Calculated properties

crystal, space group, system, functional, remark, result
Ag7CuAl7BTe16, P2, (121) surface, DFT (r2SCAN), -, γ_surf 0.28 J/m2
BaPtAl, #187, -, DFT (r2SCAN), -, incompressibility 58 GPa
NaGeSi₂As₃, #62, -, r2SCAN+rVV10, -, formation energy per atom -0.20 eV atom⁻¹
FeCoPt₂, #123, neutral Fe-site vacancy, DFT (r2SCAN), -, change in net magnetic moment per vacancy -3.32 Bohr magnetons
KBaScPoO₆, #166, -, DFT (r2SCAN), -, ρ 5.72 g/cm^3; E_hull (compound itself excluded from the hull) 60 meV atom⁻¹; cohesive energy per atom 4.84 eV atom⁻¹
SrPt₂As₂(1 0 3) surface, #139, -, DFT (r2SCAN), perhaps lowered by a distortion, γ_surf 0.42 J/m2
Ca₂Rh₆B(3 1 1) surface, #225, -, DFT (PBEsol), -, γ_surf 1.92 J/m2
ErW₇Ir₂, #123, -, DFT (r2SCAN), -, ρ 18.41 g/cm^3; E_hull (compound itself excluded from the hull) 147 meV atom⁻¹; DOS at the Fermi level 0.43 per eV per atom
CeY₂Nb₃O₁₂, #15, -, r2SCANh, the magnetic order is undecided, largest atom-resolved magnetic moment 0.94 Bohr magnetons; volume magnetization μ_0M 0.05 T; magnetic energy difference ΔE = E_other − E_FM (lowest-energy other order) 0.0 meV per magnetic atom
Sr3Rh2O9, R-3c, -, hybrid DFT (HSE06), -, computed bandgap 2.08 eV
Ta₄MoFe(1 1 1) surface, #123, -, DFT (r2SCAN), -, γ_surf 2.96 J/m2
SrCa₂WO₆, #146, -, hybrid DFT (HSE06), -, static dielectric constant 16.6
K₁₉BaO(CN₂)₈F₃(2 0 -1) surface, #8, -, r2SCAN+rVV10, -, γ_surf 0.43 J/m2
LiMgScTe₃, #162, -, r2SCAN+rVV10, -, ρ 4.96 g/cm^3; E_hull (compound itself excluded from the hull) 23 meV atom⁻¹; cohesive energy per atom 3.78 eV atom⁻¹
SrSi₆N₈, #44, -, DFT (r2SCAN), -, ρ 3.47 g/cm^3; E_hull (compound itself excluded from the hull) -4 meV atom⁻¹; cohesive energy per atom 5.84 eV atom⁻¹
In₃Te₂(01-15) surface, #166, -, RPBE, -, E_vac − E_F 4.31 eV